Calculated properties

Task: estimate the DFT (PBE) result for SrAuBi (P63/mmc) (-1% biaxial strain in the (10-10) plane).
Answer: E(ε) − E(0) 1.439 meV atom⁻¹ and average in-plane stress (σ_xx + σ_yy)/2 (tensile > 0) -0.700 GPa

Task: estimate the DFT (PBEsol) result for mullite-type Bi₂Al₄O₉ (+2% biaxial (001) strain at constant perpendicular cell length) (remark: doubtful).
Answer: E(ε) − E(0) 6.920 meV atom⁻¹

Task: estimate the PET-OMAD-S+D3(BJ) (machine-learned potential) result for Ba2HfPbO6 (P4/mmm) (-2.4% uniaxial strain along [001]).
Answer: E(ε) − E(0) 7.125 meV atom⁻¹ and longitudinal stress in uniaxial tension (+) or compression (−) -6.707 GPa

Task: estimate the MACE-MPA-0 (machine-learned potential) result for TlGaPAs (Pmm2) (ε_biax = +0.75% in the (001) plane).
Answer: E(ε) − E(0) 0.513 meV atom⁻¹ and average in-plane stress (σ_xx + σ_yy)/2 (tensile > 0) 0.421 GPa

Q: What does PBE+D3(BJ) give for WNbO4 (P-6m2) (-2% biaxial strain in the (0001) plane) (remark: doubtful)?
A: The E(ε) − E(0) is 19.48 meV atom⁻¹.

Q: What does PET-OMAD-S (machine-learned potential) give for SrHfMo₂P₆ (Pma2) (+1.5% biaxial (001) strain at constant perpendicular cell length)?
A: The E(ε) − E(0) is 6.070 meV atom⁻¹ and the average in-plane stress (σ_xx + σ_yy)/2 (tensile > 0) is 3.639 GPa.

Task: estimate the MACE-MPA-0 (machine-learned potential) result for ZrWTi₂C₄ (R3̄m) (ε_biax = -1.5% in the (0001) plane).
Answer: E(ε) − E(0) 7.604 meV atom⁻¹ and average in-plane stress (σ_xx + σ_yy)/2 (tensile > 0) -7.574 GPa

Q: What does DFT (PBEsol) give for Cu₃TaSe₃S (R3m) (+1.5% biaxial (112̄0) strain at constant perpendicular cell length)?
A: The E(ε) − E(0) is 2.452 meV atom⁻¹ and the average in-plane stress (σ_xx + σ_yy)/2 (tensile > 0) is 1.356 GPa.

Q: What does bond-order (force field) give for ordered CdSe₀.₅Te₀.₅ (Cm) (ε_biax = -1% in the (001) plane)?
A: The E(ε) − E(0) is 1.182 meV atom⁻¹ and the average in-plane stress (σ_xx + σ_yy)/2 (tensile > 0) is -0.688 GPa.

Q: What does PET-MAD-S 1.6 (machine-learned potential) give for ordered Si₀.₅Ge₀.₅ (Amm2) (ε_biax = +1.2% in the (100) plane)?
A: The E(ε) − E(0) is 3.332 meV atom⁻¹ and the average in-plane stress (σ_xx + σ_yy)/2 (tensile > 0) is 1.990 GPa.

Q: What does PET-OMat-S (machine-learned potential) give for PbSnSTe (R3m) (ε_biax = +2.4% in the (112̄0) plane)?
A: The E(ε) − E(0) is 5.237 meV atom⁻¹ and the average in-plane stress (σ_xx + σ_yy)/2 (tensile > 0) is 1.125 GPa.

Task: estimate the SevenNet-0 (machine-learned potential) result for CuInAl₄S₈ (R3m) (ε_biax = -1% in the (112̄0) plane).
Answer: E(ε) − E(0) 1.785 meV atom⁻¹ and average in-plane stress (σ_xx + σ_yy)/2 (tensile > 0) -1.532 GPa

Task: estimate the PET-OMat-S (machine-learned potential) result for Ru (ε_biax = -0.5% in the (0001) plane).
Answer: E(ε) − E(0) 1.381 meV atom⁻¹ and average in-plane stress (σ_xx + σ_yy)/2 (tensile > 0) -3.224 GPa

Q: What does DFT (PBE) give for NaMgAs (P4/nmm) (ε_biax = -2.4% in the (001) plane)?
A: The E(ε) − E(0) is 6.960 meV atom⁻¹ and the average in-plane stress (σ_xx + σ_yy)/2 (tensile > 0) is -1.947 GPa.

Task: estimate the MACE-MPA-0 (machine-learned potential) result for MgTaNbO₆ (P4̄2₁m) (ε_[001] = -1.6%, uniaxial).
Answer: E(ε) − E(0) 3.049 meV atom⁻¹ and longitudinal stress in uniaxial tension (+) or compression (−) -5.201 GPa

Q: What does PET-OMAD-S+D3(BJ) (machine-learned potential) give for 3R-WS2 (R3m) (+1.2% shear strain between [1-100] and [0001])?
A: The E(ε) − E(0) is 0.219 meV atom⁻¹ and the shear stress is 0.372 GPa.

Task: estimate the Tersoff (force field) result for ZnO (F4̄3m) (ε_biax = -1% in the (111) plane).
Answer: E(ε) − E(0) 1.645 meV atom⁻¹ and average in-plane stress (σ_xx + σ_yy)/2 (tensile > 0) -2.258 GPa

Q: What does DFT (PBE) give for Cd3In2SiO8 (Cm) (+2% biaxial strain in the (100) plane)?
A: The E(ε) − E(0) is 4.483 meV atom⁻¹ and the average in-plane stress (σ_xx + σ_yy)/2 (tensile > 0) is 2.703 GPa.

Task: estimate the LDA+U result for CdZnSeS (Pmm2) (ε_biax = -3% in the (001) plane).
Answer: E(ε) − E(0) 9.147 meV atom⁻¹ and average in-plane stress (σ_xx + σ_yy)/2 (tensile > 0) -2.209 GPa

Task: estimate the DFT-LDA result for Ti₃Al (P6₃/mmc) (ε_[0001] = +1%, uniaxial).
Answer: E(ε) − E(0) 1.042 meV atom⁻¹ and longitudinal stress in uniaxial tension (+) or compression (−) 2.249 GPa

Task: estimate the MACE-MPA-0 (machine-learned potential) result for Ca2In2O5 (Ima2) (-0.5% biaxial strain in the (001) plane).
Answer: E(ε) − E(0) 0.466 meV atom⁻¹ and average in-plane stress (σ_xx + σ_yy)/2 (tensile > 0) -1.023 GPa

Q: What does DFT (PBEsol) give for CsPbI3 (P4/mbm) (-4.5% biaxial strain in the (001) plane)?
A: The E(ε) − E(0) is 24.48 meV atom⁻¹ and the average in-plane stress (σ_xx + σ_yy)/2 (tensile > 0) is -2.111 GPa.

Q: What does MACE-MPA-0 (machine-learned potential) give for inverse perovskite La₃InN (-3% biaxial (001) strain at constant perpendicular cell length)?
A: The E(ε) − E(0) is 24.36 meV atom⁻¹ and the average in-plane stress (σ_xx + σ_yy)/2 (tensile > 0) is -5.290 GPa.

Q: What does rigid-ion Morse (force field) give for Ruddlesden-Popper Sr₂SnO₄ (I4/mmm) (ε_biax = +0.8% in the (110) plane)?
A: The E(ε) − E(0) is 1.263 meV atom⁻¹ and the average in-plane stress (σ_xx + σ_yy)/2 (tensile > 0) is 1.660 GPa.

Q: What does MACE-MPA-0+D3(BJ) (machine-learned potential) give for an isolated sheet of MoS₂ (biaxially strained in plane by +1%)?
A: The E(ε) − E(0) is 2.739 meV atom⁻¹ and the mean in-plane 2D stress (positive = tensile) is 1.402 N/m.

Task: estimate the SevenNet-0 (machine-learned potential) result for PrRu₃B₂ (P6/mmm) (-3% biaxial (0001) strain at constant perpendicular cell length).
Answer: E(ε) − E(0) 39.90 meV atom⁻¹ and average in-plane stress (σ_xx + σ_yy)/2 (tensile > 0) -16.84 GPa

Q: What does vdW-DF-C09 give for cubic perovskite BaMoO₃ (Pm3̄m) (+2% biaxial (110) strain at constant perpendicular cell length)?
A: The E(ε) − E(0) is 14.03 meV atom⁻¹ and the average in-plane stress (σ_xx + σ_yy)/2 (tensile > 0) is 8.268 GPa.

Q: What does DFT (PBE) give for V₂CO (R3̄m) (ε_biax = -1% in the (0001) plane) (remark: doubtful: it includes the strain energy of another functional's geometry)?
A: The E(ε) − E(0) is 8.632 meV atom⁻¹.

Q: What does PET-OMAD-S+D3(BJ) (machine-learned potential) give for Ca₃Zn₆As₃BiP₂ (P31m) (ε_[112̄0] = +0.8%, uniaxial)?
A: The E(ε) − E(0) is 0.424 meV atom⁻¹ and the longitudinal stress in uniaxial tension (+) or compression (−) is 0.862 GPa.

Task: estimate the MACE-MPA-0 (machine-learned potential) result for Li₃PS₄ (I4̄2m) (ε_biax = +0.75% in the (110) plane).
Answer: E(ε) − E(0) 0.320 meV atom⁻¹ and average in-plane stress (σ_xx + σ_yy)/2 (tensile > 0) 0.344 GPa

Q: What does PBEsol+D3(BJ) give for anatase TiO2 (I41/amd) (+2% biaxial strain in the (001) plane, other dimensions held)?
A: The E(ε) − E(0) is 13.92 meV atom⁻¹ and the average in-plane stress (σ_xx + σ_yy)/2 (tensile > 0) is 9.494 GPa.

Q: What does DFT (PBEsol) give for Mg₃CdZn₂O₆ (Cm) (ε_[010] = +3%, uniaxial)?
A: The E(ε) − E(0) is 3.555 meV atom⁻¹ and the longitudinal stress in uniaxial tension (+) or compression (−) is 3.016 GPa.